Simulation summary

hybrid DFT (HSE06) predicts that a sheet of Sn2SeTe has an electron affinity χ of 3.21 eV.